Calculated properties

- monoclinic MoO₂Br₂ (molybdenum dioxydibromide) [No. 9], hole carriers: HSE06 with spin–orbit coupling S (300 K, doping 1e+18 cm⁻³) 580 μV K⁻¹, S (300 K, doping 1e+19 cm⁻³) 384 μV K⁻¹, S (300 K, doping 1e+20 cm⁻³) 204 μV K⁻¹, S (300 K, doping 1e+21 cm⁻³) 85 μV K⁻¹
- Fe(TeO3)F [P21/c]: r²SCAN+U convex hull distance ΔE_hull 0.0 meV atom⁻¹, crystal density 5.15 g/cm^3, formation energy per atom including spin-orbit coupling -1.672 eV atom⁻¹
- α-mercury diiodide: r²SCAN+rVV10 E_form -0.33 eV atom⁻¹ [measured: formation enthalpy = -105.4 kJ/mol (α (red, tetragonal), 298.15 K)]
- orthorhombic SrGeSe₂ [No. 26]: r²SCAN+rVV10 shortest Ge–Se bond length 2.41 angstrom, shortest Sr–Se bond length 3.08 angstrom